Simulation summary

## MgZnHg4S5Se (space group Cm)
PBEsol results
bulk elastic modulus: 60 GPa